Simulation summary

Crystal & Case & Functional & Remark & Result \\
\hline
Si(OSiH$_3$)$_2$F-OSiH$_3$ + NH$_4$⁺/F⁻ (aqueous Si–O cleavage, SiO$_2$ cluster model) & associative mechanism, not the lowest pathway located, 3 additional explicit waters, preformed etchant complex at 1 mol/L & LC-ωPBE-D3(BJ)/SMD//B3LYP-D4 & this method missed its lab check & ΔG‡(25 °C, largest rise from reactants or any earlier minimum) 78.9 kJ/mol \\
the aqueous cleavage of the Si-N bond of Si(NH2)3-NHSiH3 (a cluster model of silicon nitride) by H2SO4 & 3 further explicit waters, etchant at 1 mol/L, its parts already together, associative path & ωB97M-V/SMD//B3LYP-D4 & this method missed its lab check; probably overstates the barrier, as another protonated group would leave first; ωB97M-V's Si-N barriers are far below those from measured etch rates & ΔG‡(25 °C, largest rise from reactants or any earlier minimum) 55.0 kJ/mol; log10 of the per-bond transition state theory rate in s⁻¹ at 25 °C with 1 M preformed etchant complex 3.1 \\
the aqueous cleavage of the Ge-O bond of GeH2(GeH3)-OH (a cluster model of germanium) by F⁻ & 3 further explicit waters, etchant at 1 mol/L, associative path & PBE0-D3(BJ)/SMD//B3LYP-D4 & this method missed its lab check; rough, as its top isn't a saddle & ΔG‡(25 °C, largest rise from reactants or any earlier minimum) 78.5 kJ/mol; log10 of the per-bond transition state theory rate in s⁻¹ at 25 °C in 1 M etchant -1.0 \\
cleavage of the Si–N bond by aqueous F⁻ in the Si(CH$_2$SiH$_3$)(OH)$_2$-NHSiH$_3$ cluster model of SiCN & 3 extra explicit H2O, [etchant] = 1 M, associative pathway & r²SCAN-D4/SMD//B3LYP-D4 & this method missed its lab check; ωB97M-V's Si-N barriers are far below those from measured etch rates & ΔG‡(25 °C, largest rise from reactants or any earlier minimum) 64.0 kJ/mol; log10 of the per-bond transition state theory rate in s⁻¹ at 25 °C in 1 M etchant 1.6 \\
HF-assisted Si-O hydrolysis step in aqueous etching of SiO$_2$ (modeled by the Si(OSiH$_3$)$_2$F-OSiH$_3$ cluster) & 3 extra explicit H2O, [etchant] = 1 M, associative pathway & r²SCAN-D4/SMD//B3LYP-D4 & this method missed its lab check & ΔG‡(25 °C, largest rise from reactants or any earlier minimum) 57.7 kJ/mol; log10 of the per-bond transition state theory rate in s⁻¹ at 25 °C in 1 M etchant 2.7 \\
Si–O bond cleavage in Si(OH)$_2$F-OSi(OH)$_3$ (a cluster model of SiO$_2$) by HF$_2$⁻ in aqueous solution & 3 extra explicit H2O, [etchant] = 1 M, associative pathway & DLPNO-CCSD(T)/CBS//B3LYP-D4 plus ωB97M-V/SMD solvation & this method missed its lab check & ΔG‡(25 °C, largest rise from reactants or any earlier minimum) 37.5 kJ/mol; log10 of the per-bond transition state theory rate in s⁻¹ at 25 °C in 1 M etchant 6.2 \\
aqueous-phase silicon–nitrogen bond scission by HF in silicon oxynitride modeled as the Si(OSiH$_3$)$_2$(OH)-NHSiH$_3$ cluster & microsolvated by 3 extra waters, 1 mol/L etchant, associative route, not the most favorable path found & ωB97M-V/C-PCM//B3LYP-D4 & this method missed its lab check; ωB97M-V's Si-N barriers are far below those from measured etch rates & ΔG‡(25 °C, largest rise from reactants or any earlier minimum) 62.6 kJ/mol \\
Si-Si bond oxidation by H$_2$O$_2$ in water (silicon cluster model SiH$_2$(OH)-SiH$_2$SiH$_3$) & stepwise oxidation mechanism, 3 additional explicit waters, etchant concentration 1 mol/L & LC-ωPBE-D3(BJ)/SMD//B3LYP-D4 & this method missed its lab check & ΔG‡(25 °C, largest rise from reactants or any earlier minimum) 127.9 kJ/mol; log10 of the per-bond transition state theory rate in s⁻¹ at 25 °C in 1 M etchant -9.6 \\
rupture of the In–O linkage in [In(OH)$_3$-OSi(OH)$_3$]⁻, a cluster model of indium silicate, on reaction with HF$_2$⁻ under aqueous conditions & extra explicit waters: 3, etchant: 1 M, path: new group binds to the metal first & ωB97M-V/C-PCM//B3LYP-D4 & this method missed its lab check; continuum solvation is poor at so high a charge; the metal has fewer neighbors than in many solids, so may react far more easily than its film; the metal may hold too few waters; ωB97M-V's barriers on metals are below measured ones; forms with a further bridge, which can be much lower, were left out & ΔG‡(25 °C, largest rise from reactants or any earlier minimum) 23.2 kJ/mol; log10 of the per-bond transition state theory rate in s⁻¹ at 25 °C in 1 M etchant 8.7 \\
Si-Si bond cleavage in Si(OH)$_3$-SiH$_3$ (a cluster model of silicon) by HF$_2$⁻ in aqueous solution & microsolvated by 6 extra waters, 1 mol/L etchant, associative route, not the most favorable path found & PBE0-D3(BJ)/SMD//B3LYP-D4 & this method missed its lab check & ΔG‡(25 °C, largest rise from reactants or any earlier minimum) 63.9 kJ/mol \\
aqueous cleavage of the Ge-Ge bond of Ge(GeH3)(OH)2-GeH3 (a cluster model of germanium) by F⁻ with NH4⁺ & 1 mol dm⁻³ preassociated etchant, 3 further water molecules treated explicitly, direct adduct-free route, not the lowest-lying one located & LC-ωPBE-D3(BJ)/SMD//B3LYP-D4 & this method missed its lab check; ωB97M-V's barriers for Ge and SiGe are far above those from measured etch rates & ΔG‡(25 °C, largest rise from reactants or any earlier minimum) 133.1 kJ/mol \\
acid hydrolysis of the Si–N bond in SiH$_2$(NH$_2$)-NHSiH$_3$ (a cluster model of H-rich nitride or polysilazane) by H$_3$O⁺ in aqueous solution & 3 extra explicit H2O, [etchant] = 1 M, associative pathway & DLPNO-CCSD(T)/CBS//B3LYP-D4 plus ωB97M-V/SMD solvation & this method missed its lab check; probably overstates the barrier, as another protonated group would leave first; rough, as its top isn't a saddle; ωB97M-V's Si-N barriers are far below those from measured etch rates & ΔG‡(25 °C, largest rise from reactants or any earlier minimum) 26.8 kJ/mol; log10 of the per-bond transition state theory rate in s⁻¹ at 25 °C in 1 M etchant 8.1 \\
Si-Si bond oxidation by H$_2$SO$_5$ in water (silicon cluster model SiH$_2$(SiH$_3$)-SiH$_3$) & 3 extra explicit H2O, preassociated etchant at 1 mol/L, concerted oxidation & r²SCAN-D4/SMD//B3LYP-D4 & this method missed its lab check & ΔG‡(25 °C, largest rise from reactants or any earlier minimum) 82.4 kJ/mol; log10 of the per-bond transition state theory rate in s⁻¹ at 25 °C with 1 M preformed etchant complex -1.6 \\
aqueous Ge(OH)$_3$-Cl + HF reaction (Ge-Cl cleavage) & 3 extra explicit H2O, [etchant] = 1 M, associative pathway & LC-ωPBE-D3(BJ)/SMD//B3LYP-D4 & this method missed its lab check & ΔG‡(25 °C, largest rise from reactants or any earlier minimum) 37.1 kJ/mol; log10 of the per-bond transition state theory rate in s⁻¹ at 25 °C in 1 M etchant 6.3 \\
aqueous cleavage of the Si-C bond of Si(CH2SiH3)(OH)2-CH2SiH3 (a cluster model of SiC or SiCO) by water (helped by H2PO4⁻) & 3 extra explicit H2O, [etchant] = 1 M, dissociative mechanism & ωB97M-V/SMD//B3LYP-D4 & this method missed its lab check & ΔG‡(25 °C, largest rise from reactants or any earlier minimum) 156.8 kJ/mol; log10 of the per-bond transition state theory rate in s⁻¹ at 25 °C in 1 M etchant -14.7; log10 of the bimolecular Eyring rate constant per bond (L mol⁻¹ s⁻¹, 25 °C, dilute limit) -14.7 \\
the aqueous cleavage of the Ga-N bond of [Ga(OH)3-NH2]⁻ (a cluster model of GaN in an alkali) by water & 3 further explicit waters, in pure water, hydrolysis & ωB97M-V/SMD//B3LYP-D4 & this method missed its lab check; the metal has fewer neighbors than in many solids, so may react far more easily than its film; the metal may hold too few waters; ωB97M-V's barriers on metals are below measured ones & ΔG‡(25 °C, largest rise from reactants or any earlier minimum) 5.0 kJ/mol; lg(k/s⁻¹) per bond from Eyring theory in pure H2O at 25 °C 11.9 \\
aqueous cleavage of the Si-F bond of Si(OSiH3)(OH)2-F (a cluster model of fluorinated SiO2) by OH⁻ & 3 extra explicit H2O, [etchant] = 1 M, associative pathway & DLPNO-CCSD(T)/CBS//B3LYP-D4 plus ωB97M-V/SMD solvation & this method missed its lab check & ΔG‡(25 °C, largest rise from reactants or any earlier minimum) 55.7 kJ/mol; log10 of the per-bond transition state theory rate in s⁻¹ at 25 °C in 1 M etchant 3.0 \\
GeH(GeH$_3$)(SiH$_3$)-GeH$_3$/H2O etch reaction (SiGe cluster model, Ge-Ge bond breaking, aqueous) & 3 additional explicit water molecules, pure water, direct pathway without an adduct & LC-ωPBE-D3(BJ)/SMD//B3LYP-D4 & this method missed its lab check; a lower path may exist; ωB97M-V's barriers for Ge and SiGe are far above those from measured etch rates & ΔG‡(25 °C, largest rise from reactants or any earlier minimum) 188.7 kJ/mol; lg(k/s⁻¹) per bond from Eyring theory in pure H2O at 25 °C -20.3 \\
cleavage of the In–O bond by aqueous F⁻ in the In(OH)$_2$(H$_2$O)-OIn(OH)$_2$(H$_2$O) cluster model of In$_2$O$_3$ & extra explicit waters: 3, etchant: 1 M, path: new group binds to the metal first & ωB97M-V/C-PCM//B3LYP-D4 & this method missed its lab check; the metal has fewer neighbors than in many solids, so may react far more easily than its film; the metal may hold too few waters; ωB97M-V's barriers on metals are below measured ones; forms with a further bridge, which can be much lower, were left out & ΔG‡(25 °C, largest rise from reactants or any earlier minimum) 27.5 kJ/mol; log10 of the per-bond transition state theory rate in s⁻¹ at 25 °C in 1 M etchant 8.0 \\
aq. H$_2$O$_2$ oxidation of GeH$_3$-SiH$_3$ (Ge-Si bond, SiGe cluster model) & stepwise oxidation mechanism, 3 additional explicit waters, etchant concentration 1 mol/L & r²SCAN-D4/SMD//B3LYP-D4 & this method missed its lab check; ωB97M-V's barriers for Ge and SiGe are far above those from measured etch rates & ΔG‡(25 °C, largest rise from reactants or any earlier minimum) 89.3 kJ/mol; log10 of the per-bond transition state theory rate in s⁻¹ at 25 °C in 1 M etchant -2.9 \\
HCl-induced Ti–O bond scission in Ti(OH)$_3$-OSi(OH)$_3$ (a cluster representing titanium silicate) in water & 3 additional explicit water molecules, 1 M preassociated etchant, incoming ligand binds to the metal first & PBE0-D3(BJ)/SMD//B3LYP-D4 & this method missed its lab check; the metal has fewer neighbors than in many solids, so may react far more easily than its film; the metal may hold too few waters; ωB97M-V's barriers on metals are below measured ones; forms with a further bridge, which can be much lower, were left out & ΔG‡(25 °C, largest rise from reactants or any earlier minimum) 35.1 kJ/mol; log10 of the per-bond transition state theory rate in s⁻¹ at 25 °C with 1 M preformed etchant complex 6.7 \\
Si–O bond cleavage in Si(OSiH$_3$)$_3$-OH (a cluster model of SiO$_2$) by H$_2$F$_3$⁻ in aqueous solution & microsolvated by 3 extra waters, 1 mol/L etchant, associative route, not the most favorable path found & ωB97M-V/SMD//B3LYP-D4 & this method missed its lab check & ΔG‡(25 °C, largest rise from reactants or any earlier minimum) 51.0 kJ/mol \\
aqueous cleavage of the Si-H bond of Si(SiH3)(PH2)(OH)-H (a cluster model of silicon with phosphorus) by water & in neat water with 3 additional explicit waters, associative route & ωB97M-V/SMD//B3LYP-D4 & this method missed its lab check & ΔG‡(25 °C, largest rise from reactants or any earlier minimum) 101.5 kJ/mol; lg(k/s⁻¹) per bond from Eyring theory in pure H2O at 25 °C -5.0 \\
the aqueous cleavage of the Si-O bond of Si(OH)2F-OSiH3 (a cluster model of SiO2) by water (helped by HF) & 3 further explicit waters, etchant at 1 mol/L, associative path & ωB97M-V/C-PCM//B3LYP-D4 & this method missed its lab check & ΔG‡(25 °C, largest rise from reactants or any earlier minimum) 79.2 kJ/mol; log10 of the per-bond transition state theory rate in s⁻¹ at 25 °C in 1 M etchant -1.1 \\
hydrolytic cleavage of the indium–phosphorus bond of the InP model compound In(OH)$_2$(H$_2$O)-PH$_2$ by H2O in an aqueous medium & no further explicit waters, etchant at 1 mol/L, hydrolysis & r²SCAN-D4/SMD//B3LYP-D4 & this method missed its lab check; a lower path may exist; the metal has fewer neighbors than in many solids, so may react far more easily than its film; the metal may hold too few waters; ωB97M-V's barriers on metals are below measured ones & ΔG‡(25 °C, largest rise from reactants or any earlier minimum) 113.0 kJ/mol; lg(k/s⁻¹) per bond from Eyring theory in pure H2O at 25 °C -7.0 \\
aqueous cleavage of the Si-O bond of Si-OH at a corner of the cube Si8O12, whose other corners bear H (a cluster model of SiO2) by HF with H3O⁺ & 3 additional explicit water molecules, 1 M preassociated etchant, associative pathway & ωB97M-V/SMD//B3LYP-D4 & this method missed its lab check & ΔG‡(25 °C, largest rise from reactants or any earlier minimum) 71.4 kJ/mol; log10 of the per-bond transition state theory rate in s⁻¹ at 25 °C with 1 M preformed etchant complex 0.3 \\
aqueous cleavage of the Si-Ge bond of SiH-Ge at a corner of a ten-atom cage cut from silicon and capped with H, as on a (111) face, with Si elsewhere (a cluster model of SiGe) by OH⁻ & microsolvated by 3 extra waters, 1 mol/L etchant, associative route, not the most favorable path found & r²SCAN-D4/SMD//B3LYP-D4 & this method missed its lab check; rough, as a constrained structure stands in for a saddle; ωB97M-V's barriers for Ge and SiGe are far above those from measured etch rates & ΔG‡(25 °C, largest rise from reactants or any earlier minimum) 53.8 kJ/mol \\
Si–H cleavage reaction of SiH$_3$-H with OH⁻ in water & 3 extra explicit H2O, [etchant] = 1 M, associative pathway & ωB97M-V/C-PCM//B3LYP-D4 & this method missed its lab check & ΔG‡(25 °C, largest rise from reactants or any earlier minimum) 63.8 kJ/mol; log10 of the per-bond transition state theory rate in s⁻¹ at 25 °C in 1 M etchant 1.6 \\
aqueous-phase Si–N bond cleavage by H2O, aided by F⁻, in the SiN_x model cluster Si(NHSiH$_3$)$_3$-NH$_2$ & 3 extra explicit H2O, [etchant] = 1 M, associative pathway & r²SCAN-D4/SMD//B3LYP-D4 & this method missed its lab check; ωB97M-V's Si-N barriers are far below those from measured etch rates & ΔG‡(25 °C, largest rise from reactants or any earlier minimum) 91.0 kJ/mol; log10 of the per-bond transition state theory rate in s⁻¹ at 25 °C in 1 M etchant -3.2 \\
breaking of the Al-O bond by aqueous Cl⁻ in aluminum silicate modeled as the cluster Al(OH)$_2$(H$_2$O)-OSi(OH)$_3$ & extra explicit waters: 3, etchant: 1 M, path: new group binds to the metal first & r²SCAN-D4/SMD//B3LYP-D4 & this method missed its lab check; the metal has fewer neighbors than in many solids, so may react far more easily than its film; the metal may hold too few waters; ωB97M-V's barriers on metals are below measured ones; forms with a further bridge, which can be much lower, were left out & ΔG‡(25 °C, largest rise from reactants or any earlier minimum) 59.3 kJ/mol; log10 of the per-bond transition state theory rate in s⁻¹ at 25 °C in 1 M etchant 2.4 \\
Si–N bond cleavage by HF together with H$_3$O⁺ in the silicon nitride cluster model Si(NH$_2$)$_2$F-NH$_2$ in aqueous solution & associative mechanism, not the lowest pathway located, 3 additional explicit waters, preformed etchant complex at 1 mol/L & r²SCAN-D4/SMD//B3LYP-D4 & this method missed its lab check; ωB97M-V's Si-N barriers are far below those from measured etch rates & ΔG‡(25 °C, largest rise from reactants or any earlier minimum) 52.6 kJ/mol \\
the aqueous cleavage of the Ge-Si bond of Ge(OSiH3)3-SiH3 (a cluster model of SiGe under its native oxide) by HF2⁻ & 3 further explicit waters, etchant at 1 mol/L, associative path & PBE0-D3(BJ)/SMD//B3LYP-D4 & this method missed its lab check; B3LYP-D4 and ωB97M-V disagree, so the saddle may be misplaced; ωB97M-V's barriers for Ge and SiGe are far above those from measured etch rates & ΔG‡(25 °C, largest rise from reactants or any earlier minimum) 171.2 kJ/mol; log10 of the per-bond transition state theory rate in s⁻¹ at 25 °C in 1 M etchant -17.2 \\